{"compound": "amorphous In-Ga-Zn oxide (In:Ga:Zn = 1:4:1)", "system": "In atom (bonded to 6 O at 2.07 to 2.33 Å), defect-free, quenched sample 1", "method": "HSE06 on r2SCAN geometries", "remark": "such values missed their lab check, which had only other elements; a learned potential made the glass", "¹¹⁵In quadrupolar coupling constant C_Q [MHz]": 220}
{"compound": "hydroxylated monoclinic HfO2(-111) (2.3 terminal OH and 2.3 bridging OH per nm²) with adsorbed SOCl2", "system": "coverage 0.76 per nm², reacted: split into SOCl (on Hf and O) and Cl (on Hf), 1 S-Cl bond opened", "method": "rev-vdW-DF2//r2SCAN+rVV10", "remark": "not checked against measurements; other products may be lower", "E_ads for reactive adsorption from the gas phase (negative if exothermic) [eV]": -2.17}
{"compound": "β-Ga2O3", "space_group": "C2/m", "system": "interstitial Mg", "method": "r2SCAN with HSE06 band edges + a hydrogenic model with r2SCAN's band mass", "remark": "a lower state may be missing; the host's gap may be too narrow", "transition level ε(+2/+1) measured from the VBM [eV]": 4.08, "transition level ε(+2/+1) measured down from the CBM [eV]": 0.12, "transition level ε(+1/0) measured from the VBM [eV]": 4.17, "transition level ε(+1/0) measured down from the CBM [eV]": 0.03}
{"compound": "the reaction Ru(acac)2* + O* → Ru(acac)* + CH3C(O)2CHC(CH3)O* on Ru(0001)", "system": "acac: acetylacetonate", "method": "harmonic transition-state theory on rev-vdW-DF2", "remark": "this method missed its lab check on barriers; only an estimate, as no saddle converged", "log10 of the forward rate constant in site⁻¹ s⁻¹ at 200 °C and unit coverages": -15.0, "log10 of the forward rate constant in site⁻¹ s⁻¹ at 300 °C and unit coverages": -9.4, "log10 of the forward rate constant in site⁻¹ s⁻¹ at 400 °C and unit coverages": -5.4, "log10 of the reverse rate constant in s⁻¹ at 300 °C, per site at unit coverages": 0.7}
{"compound": "InGaZnO4 quenched into the amorphous state at 3 K ps⁻¹", "system": "Ga atom (bonded to 4 O; 2.55 Å from the defect) at interstitial H (charge -1; as H on metal; nearest metals In at 1.8 Å, Ga at 1.9 Å, Ga at 2.5 Å, Ga at 2.8 Å and In at 3.8 Å)", "method": "DFT-r2SCAN", "remark": "not checked against measurements; a learned potential made the glass; usually not the lowest form at this charge; includes a lasting rearrangement of the glass; without the cell's charged background, about 0.2 eV higher per unit of positive charge; with the core hole its sign may differ", "initial-state chemical shift of the Ga 1s binding energy from its mean in the defect-free film [eV]": 0.02, "initial-state Ga 1s core-level binding energy shift relative to the same atom in the defect-free structure [eV]": -0.23}
{"compound": "wurtzite-structure ZnO containing 16.7 at.% lithium and 16.7 at.% aluminum relative to total cations", "system": "fully relaxed, single Zn32Li8Al8O48 SQS, single domain", "method": "DFT-HSE06", "remark": "not checked against measurements", "elastic modulus C11 [GPa]": 181, "elastic modulus C12 [GPa]": 89, "elastic modulus C13 [GPa]": 78, "elastic modulus C33 [GPa]": 174, "elastic modulus C44 [GPa]": 45}
{"compound": "interstitial H near the SiO2/GaN interfaces on both polar faces", "system": "in a-SiO2, 3.9 Å from interface 2 with the N face (000-1) of GaN, relaxed with 1 O bond(s) at charge +1 and 1 Ga bond(s) at charge -1", "method": "DFT-HSE06", "remark": "one site in one model", "total spin moment in charge state 0 [μ_B]": 1, "q_IAO(H), charge state 0 [e]": 0.05, "Hirshfeld spin on the main spin-bearing atom, H, q = 0 [μ_B]": 0.82}
{"compound": "diamond cubic Si", "space_group": "Fd-3m", "system": "Sn on Si's site next to interstitial N, charge 0, spin 1/2, about Cs symmetry, nucleus: Si with 1 N at 1.76 Å and 3 Si at 2.33 to 2.44 Å, 3.05 Å from the atom with the most spin", "method": "DD-PBE0 on HSE06 geometries", "remark": "sensitive to the k-mesh; the isotropic part lacks core polarization", "²⁹Si isotropic hf coupling (Axx + Ayy + Azz)/3 [MHz]": -45.6, "²⁹Si anisotropic HFCC A_aniso (A∥ = A_iso + 2A_aniso) [MHz]": -0.61}
{"compound": "W(110) with 8.0×10¹⁴ F/cm² on its terrace", "system": "etch step *WO2 + *F → WO2F(g) (the W is an adatom, and takes F from the terrace), lateral cell area of 1.13 nm²", "method": "rev-vdW-DF2//r2SCAN+rVV10", "remark": "not checked against measurements; a higher saddle may lie on the way", "activation energy [eV]": 0.95, "transition-state energy relative to the adsorbed products [eV]": 0.98}
{"compound": "an isolated pair of neutral He and Lu atoms", "system": "lowest electronic state found, head-on collision, by centre-of-mass energy", "method": "scalar-relativistic r2SCAN", "remark": "not checked against measurements", "minimum approach distance at an energy of 1000 eV [Å]": 0.2939, "minimum approach distance at an energy of 3000 eV [Å]": 0.1811}
{"compound": "clean (0001) surface of β-Si3N4", "system": "Si atom (bonded to 4 H) of intact adsorbed SiH4, adsorption density 0.67 nm⁻²", "method": "PBEsol ΔSCF on r2SCAN+rVV10 geometries", "remark": "its lab check passed, but had no case like this; the surface is metastable, as it has a lower form; at best metastable, as a reacted form is lower", "Si 2p3/2 BE (vs. E_vac of the adsorbate-free surface, one-point calibration to experiment) [eV]": 106.60, "Si 2p3/2 core-level shift with respect to the substrate line [eV]": -0.12}
{"compound": "amorphous indium-zinc oxide (1:2 In:Zn)", "system": "Zn atom (neighbours O at 1.93, 1.96 and 2.00 Å; nearest metal Zn at 2.86 Å; 1.95 Å from the defect) at an O vacancy holding one H (charge 0; as H on metal; the missing O was bonded to 1 In and 3 Zn; nearest metals In at 1.9 Å, Zn at 1.9 Å, In at 2.4 Å, In at 2.6 Å and Zn at 3.2 Å)", "method": "HSE06 on r2SCAN geometries", "remark": "not checked against measurements; a learned potential made the glass; it may ionize in a larger cell; the isotropic part lacks core polarization; this form is never the stable one in HSE06", "isotropic ⁶⁷Zn hyperfine coupling constant [MHz]": 207, "principal value of A(⁶⁷Zn) with the smallest magnitude [MHz]": 199, "principal ⁶⁷Zn hyperfine coupling constant of intermediate magnitude [MHz]": 200, "largest-magnitude principal component of the zinc-67 hyperfine interaction [MHz]": 223}
{"compound": "elementary step *SiH → *H + *Si on Co(0001)", "method": "harmonic transition-state theory on RPBE//rev-vdW-DF2", "remark": "the saddle is mainly another motion than the bond's breaking", "base-10 logarithm of the forward reaction rate constant in s⁻¹ at 200 °C": 7.5, "base-10 logarithm of the forward reaction rate constant in s⁻¹ at 300 °C": 8.5, "base-10 logarithm of the forward reaction rate constant in s⁻¹ at 400 °C": 9.2, "log10 of the reverse rate constant in s⁻¹ at 300 °C, per site at unit coverages": 8.7}
{"compound": "NiAl", "space_group": "Pm-3m", "system": "Sn on Al's site", "method": "r2SCAN + defect scattering theory", "remark": "not checked against measurements", "Δρ0/c in the dilute limit [μΩ cm per at.%]": 0.697}
{"compound": "amorphous Al2O3 with 7.2 OH per nm²", "system": "full inhibitor layer of butyltrihydroxysilane (bound by Si(nBu)(OH)3 + OH* → SiC4H11O3* + H2O), 1.11 nm² cell, 3.6 molecules per nm²", "method": "r2SCAN+rVV10", "remark": "this method missed its lab check on layers' densities and losses; one patch of a glass that a learned potential made; sensitive to the site; the slab has a lower form", "average reaction energy per molecule [eV]": -1.10, "reaction energy for re-adsorption of the most weakly bound molecule [eV]": -1.22}
{"compound": "reaction TiCpCl3* + SiH3* → TiCpCl2* + SiH3Cl* on Si-terminated C54-TiSi2(111)", "method": "harmonic transition-state theory on RPBE//rev-vdW-DF2", "remark": "only an estimate, as no saddle converged", "log10 of the forward rate constant in site⁻¹ s⁻¹ at 200 °C and unit coverages": 1.2, "log10 of the forward rate constant in site⁻¹ s⁻¹ at 300 °C and unit coverages": 3.0, "log10 of the forward rate constant in site⁻¹ s⁻¹ at 400 °C and unit coverages": 4.3}